Computed values

Within r2SCAN, Pt3Si4 (C2/m) is found to have a number of 5d electrons per platinum atom in filled states of 8.9, a centroid of the occupied Pt 5d PDOS (EF = 0) of -4.93 eV, a number of 3p electrons per silicon atom in filled states of 2.7 and a centroid of the occupied Si 3p PDOS (EF = 0) of -4.71 eV.

CoRh4CuGa2 (P4/mmm) was studied in r2SCAN, where its number of 4s electrons per gallium atom in filled states equals 1.2, its centroid of the occupied Ga 4s PDOS (EF = 0) equals -7.27 eV, its number of 4p electrons per gallium atom in filled states equals 2.2 and its centroid of the occupied Ga 4p PDOS (EF = 0) equals -3.92 eV.

KAgSO4 (P31c) was studied in r2SCAN, where its number of 3p electrons per potassium atom in filled states equals 6.0, its potassium 3p band centre (filled states only, valence band top at zero) equals -12.03 eV, its number of 4d electrons per silver atom in filled states equals 9.9, its silver 4d band centre (filled states only, valence band top at zero) equals -1.23 eV, its number of 3p electrons per sulfur atom in filled states equals 1.2 and its sulfur 3p band centre (filled states only, valence band top at zero) equals -6.77 eV.

BaIr2Ga9 (P6/mmm) was studied in r2SCAN, where its number of 4p electrons per gallium atom in filled states equals 2.1 and its centroid of the occupied Ga 4p PDOS (EF = 0) equals -3.94 eV.

PrBi2O4Br (P4/mmm) was studied in r2SCAN, where its number of 2p electrons per oxygen atom in filled states equals 4.9, its oxygen 2p band centre (filled states only, valence band top at zero) equals -2.11 eV, its number of 4p electrons per bromine atom in filled states equals 5.6 and its bromine 4p band centre (filled states only, valence band top at zero) equals -1.49 eV.

LiAcSnSe3 (P2_1/m) was studied in r2SCAN+rVV10, where its number of 6d electrons per actinium atom in filled states equals 1.8, its number of 5f electrons per actinium atom in filled states equals 0.4, its actinium 5f band centre (filled states only, valence band top at zero) equals -2.31 eV, its number of 5s electrons per tin atom in filled states equals 1.9, its tin 5s band centre (filled states only, valence band top at zero) equals -5.39 eV and its number of 5p electrons per tin atom in filled states equals 1.7.

Within r2SCAN+U, CsCrP2O7 (P21/c) is found to have a number of 5p electrons per cesium atom in filled states of 6.0, a cesium 5p band centre (filled states only, valence band top at zero) of -6.17 eV, a number of 3d electrons per chromium atom in filled states of 4.0, a chromium 3d band centre (filled states only, valence band top at zero) of -2.17 eV, a number of 3p electrons per phosphorus atom in filled states of 1.1 and a phosphorus 3p band centre (filled states only, valence band top at zero) of -5.79 eV.

Within r2SCAN+U, TlFeMo2O8 (Pnma) is found to have a number of 4d electrons per molybdenum atom in filled states of 3.4, a molybdenum 4d band centre (filled states only, valence band top at zero) of -3.67 eV, a number of 2p electrons per oxygen atom in filled states of 4.8 and an oxygen 2p band centre (filled states only, valence band top at zero) of -2.09 eV.